a-InZnO (In:Zn = 1:3), O atom (bonded to 1 In and 4 Zn; 3.98 Å from the defect) at an O vacancy holding one H (charge +1; as H on metal; the missing O was bonded to 1 In and 3 Zn; nearest metals Zn at 1.9 Å, Zn at 2.0 Å, In at 2.3 Å, Zn at 2.4 Å and Zn at 3.1 Å)
functional: r2SCAN
remark: such values missed their lab check; a learned potential made the glass; the sign means little, as η is near 1
quadrupole coupling C_Q of ¹⁷O: 1.61 MHz
field-gradient asymmetry η: 0.95

4H-SiC, phosphorus–carbon complex (P_Si–C_i), 4H polytype, charge +1, spin 1, on the hexagonal site of Si, about Cs symmetry, nucleus: P with 4 C at 1.70 to 1.82 Å, part of the defect, 2.61 Å from the atom with the most spin
functional: DD-PBE0 on HSE06 geometries
remark: the isotropic part lacks core polarization
isotropic ³¹P hyperfine coupling a: 165 MHz
axial ³¹P hyperfine coupling b (A∥ = a + 2b): 9.94 MHz

amorphous In-Ga-Zn oxide (In:Ga:Zn = 2:1:1), O atom (bonded to 1 In and 3 Ga; 3.06 Å from the defect) at an O vacancy (charge 0; the missing O was bonded to 2 Ga and 1 Zn; nearest metals Zn at 1.5 Å, Ga at 1.6 Å, Ga at 2.3 Å, Ga at 2.5 Å and Ga at 3.4 Å)
functional: r2SCAN
remark: not checked against measurements; a learned potential made the glass; with the core hole its sign may differ
initial-state O 1s binding-energy shift (relative to its element's mean in the defect-free film): -0.06 eV
initial-state O 1s binding-energy shift (relative to the same atom without the defect): -0.10 eV

wurtzite-structure AlN with 6.25% cation-site occupancy by hafnium and 2.08% charge-compensating metal-site vacancies, single-domain (0001) epitaxial film, -1% biaxial strain, alloy modeled by one Al44Hf3N48 SQS
functional: r2SCAN
remark: not checked against measurements
piezoelectric constant e33: 1.43 C/m²
piezoelectric constant e31: -0.60 C/m²
piezoelectric constant e15: -0.38 C/m²
piezoelectric constant e31,f of a clamped film: -1.04 C/m²

the gas-phase reaction Ni(EtCp)2 → Ni(EtCp)(CH3) + cyclo[C(CH2)CHCHCHCH]
functional: transition-state theory on ωB97M-V//PBE0-D3(BJ) with Lindemann falloff
remark: this method missed its lab check on main-group rates; a bond opens before this saddle, over an unknown barrier
log10 of an upper bound on the rate constant in s⁻¹ (300 °C, in 100 Pa of N2): -12.5

Ni3Al [Pm-3m], C migration by the interstitial mechanism
functional: RPBE on rescaled r2SCAN geometries
remark: not checked against measurements; run without spin, though r2SCAN would give the crystal moments
migration barrier for diffusion in three dimensions (without zero-point energy): 2.68 eV
migration barrier for diffusion in three dimensions (with zero-point energy from r2SCAN): 2.64 eV

free pair of neutral manganese and tungsten atoms, lowest state found, E(AB) − E(A) − E(B)
functional: scalar-relativistic ωB97M-V
remark: not checked against measurements
interaction energy (0.3 Å apart): 10177.0 eV
interaction energy (0.35 Å apart): 6760.0 eV
interaction energy (0.4 Å apart): 4579.3 eV
interaction energy (0.45 Å apart): 3183.3 eV
interaction energy (0.5 Å apart): 2275.5 eV
interaction energy (0.6 Å apart): 1228.5 eV

La,Ta-codoped polar orthorhombic HfO2 (Pca2₁) with 3.12% La and 3.12% Ta on the cation sites, zero stress, single Hf30LaTaO64 SQS, homogeneous polarization switching via the tetragonal phase
functional: PBEsol
remark: not checked against measurements
switching barrier: 70.8 meV per formula unit
energy of the reversed state relative to the start, with the dopants left in place: -3.4 meV per formula unit
spontaneous polarization (half the charge switched along c): 53.4 μC/cm²

bare Ru(0001), gain peak (mostly the scissor of NH2 bonded to N and Ru) in the infrared difference spectrum (after less before, reacting groups only, field normal to the surface, 20 cm-1 line width) of the step N2H4 → NHNH2* + H* (N2H4 dissociates at a bond to H), 1.0 nm² cell
functional: r2SCAN+rVV10
remark: such values missed their lab check in r2SCAN+rVV10; the product may have lower forms
harmonic wavenumber: 1594 cm-1

Si(OH)3–OSi(OH)3 + H3O⁺(aq) (Si–O acid hydrolysis, SiO2 cluster model), 1 further explicit water, etchant at 1 mol/L, associative path
functional: ωB97M-V/C-PCM//B3LYP-D4
remark: this method missed its lab check; in ωB97M-V/SMD it lies below a neighboring minimum, so is no barrier from that side; with so few waters the separated reactants lie too high, so the etchant seems too reactive
Gibbs energy of the first transition state relative to the separated reactants (Si-O forms and H transfer, 25 °C): 64.1 kJ/mol

amorphous Ga-Zn oxide (Ga:Zn = 1:5), O atom (bonded to 1 Ga and 2 Zn; 3.29 Å from the defect) at an O vacancy holding two H (charge +2; as one H on metal and a hydroxyl; the missing O was bonded to 4 Zn; nearest metals Zn at 2.1 Å, Zn at 2.2 Å, Zn at 2.3 Å, Zn at 2.8 Å and Zn at 3.7 Å)
functional: HSE06 on r2SCAN geometries
remark: such values missed their lab check; a learned potential made the glass
quadrupole coupling C_Q of ¹⁷O: 6.05 MHz

ZrSi2 [Cmcm, orthorhombic], (011)-oriented single crystal, current direction [100], completely diffuse boundary scattering at the surfaces
functional: r2SCAN + a Boltzmann size-effect model
remark: not checked against measurements; its bulk resistivity comes from a calculation that missed its lab check
square-wire resistivity at 295 K (5 nm wide): 57.4 μΩ cm
square-wire resistivity at 295 K (10 nm wide): 36.1 μΩ cm
square-wire resistivity at 295 K (20 nm wide): 24.9 μΩ cm

am-InGaZnO4, Ga atom (bonded to 5 O; 3.82 Å from the defect) at interstitial H (charge -1; as H on metal; nearest metals Ga at 1.7 Å, Zn at 1.8 Å, Ga at 2.9 Å, Zn at 2.9 Å and Ga at 3.2 Å)
functional: r2SCAN
remark: such values missed their lab check; a learned potential made the glass; usually not the lowest form at this charge
quadrupole coupling C_Q of ⁷¹Ga: 26.7 MHz
field-gradient asymmetry η: 0.10

Ca,Nb-codoped polar orthorhombic ZrO2 (Pca2₁) with 3.12% Ca and 6.25% Nb on the cation sites, σ = 0, Zr29Nb2CaO64 SQS (one configuration), monodomain, direction 1 = longest axis, direction 3 = +P defined from the fluorite structure
functional: LDA
remark: not checked against measurements
elastic constant C44: 84 GPa
elastic constant C55: 91 GPa
elastic constant C66: 128 GPa

gaseous Ru(C6H6), name: (benzene)ruthenium
functional: ωB97M-V without VV10//ωB97X-D3(BJ)
remark: not checked against measurements
mean static electronic polarizability: 14.9 Å³

NH* + O* → OH* + N* on the mixed nickel–silicon-terminated (111) surface of NiSi
functional: harmonic transition-state theory on RPBE//rev-vdW-DF2
remark: a much lower path may exist
log10 of the forward rate constant in s⁻¹ (200 °C, per site at unit coverages): 1.8
log10 of the forward rate constant in s⁻¹ (300 °C, per site at unit coverages): 3.8
log10 of the forward rate constant in s⁻¹ (400 °C, per site at unit coverages): 5.2
log10 of the backward rate constant in s⁻¹ (300 °C, per site at unit coverages): 7.5

a-Al2O3 with an OH site density of 7.2 sites/nm², reaction Mo(CO)6 → Mo(CO)5* + CO at a full inhibitor layer of butylamine (bound by BuNH2 + OH* → C4H10N* + H2O; 3.6 per nm²), 1.11 nm² supercell, gas pressure 10 Pa
functional: transition-state theory on optB88-vdW//r2SCAN+rVV10
remark: not checked against measurements; an unconfirmed saddle; one patch of a glass that a learned potential made; the separated products may be too high; the slab has a lower form; with estimated vibrations
log10 of the net rate per site in s⁻¹, ignoring competing reactions (150 °C): -9.3
log10 of the net rate per site in s⁻¹, ignoring competing reactions (250 °C): -7.8
log10 of the net rate per site in s⁻¹, ignoring competing reactions (350 °C): -6.7

reactant complex of the gas-phase reaction MoO2Br2 + Si(OOH)(OSiH3)3 → MoO2(OOSi(OSiH3)3)Br + HBr, singlet; second reactant: a molecular model of a hydroperoxide; surface modeled: silica
functional: PW6B95-D3(BJ)//ωB97X-D3(BJ)
remark: not checked against measurements
enthalpy at 298 K relative to the separated reactants: -52.3 kJ/mol

Hf2CuSi4 [Cmcm, orthorhombic], structure optimized with r2SCAN, axes chosen so that b > a > c
functional: LAK
mean Fermi velocity: 6.11 ×10⁵ m/s

2,2,6,6-tetramethyl-3,5-heptanedione (enol) adsorbed on β-Si3N4(0001) with 6.0 F and 6.0 NH per nm², molecular adsorption, coverage 0.67 nm⁻²
functional: r2SCAN+rVV10
shortest hydrogen bond (N-H···O, from the surface's H to the acceptor): 2.05 Å
largest change in C-O bond length on adsorption: 0.010 Å
largest change in O-H bond length on adsorption: 0.010 Å

Si-Si scission by F⁻(aq) (Si model cluster: Si(SiH3)2(OH)-SiH3), explicit solvation by 2 further H2O, 1 mol dm⁻³ etchant, by an associative mechanism
functional: DLPNO-CCSD(T)/CBS//B3LYP-D4 plus ωB97M-V/SMD solvation
remark: this method missed its lab check; the change with temperature is unreliable
log10 of the Eyring rate per bond in s⁻¹ (80 °C, 1 mol/L of etchant): 3.4

gas-phase reaction ZrBr3 → ZrBr2 + Br
functional: PBE0-D3(BJ)
Zr-Br distance to the leaving ligand in the reactant: 2.473 Å
total Wiberg-Mayer bond order to the leaving ligand: 1.07
relaxed force constant of the bond that breaks: 201 N/m
Bader charge on the leaving ligand in the reactant: -0.60 e
electronic dissociation energy to unrelaxed fragments: 462 kJ/mol

cubic SiC (3C, F-43m) doped with 7.6×10²⁰ cm⁻³ Al (1.56% of the Si sites), periodic dopants in charge state q = 0, undoped lattice parameters from r2SCAN, w/o SOC
functional: TASK on r2SCAN geometries
remark: not checked against measurements
shift on doping of the lowest level into which the valence band edge splits: -0.371 eV
spectral weight of the lowest level into which the valence band edge splits: 9 %
shift on doping of the second-lowest level into which the valence band edge splits: 0.069 eV
spectral weight of the second-lowest level into which the valence band edge splits: 91 %

surface reaction CH3NC(CH3)NCH2_ads → CH3NC(CH3)NCH_ads + H_ads on single-crystal Ni(111)
functional: optB88-vdW//rev-vdW-DF2
remark: the same calculation in rev-vdW-DF2 missed its lab check
activation barrier from the adsorbed reactant: 0.68 eV
energy of the transition state relative to the gas-phase reactant: -1.92 eV